Computed values

At the TASK on r2SCAN geometries level, molybdenum-doped SnO2 (space group P42/mnm) with 6.25% of the tin substituted (1.7×10²¹ dopant atoms/cm³) (periodically doped with neutral impurities, r2SCAN cell parameters from before doping, excluding SOC) (remark: not checked against measurements) shows a share of the conduction band edge on Mo of 1.1 % and a spin splitting of the conduction band edge (minority minus majority) of 0.037 eV.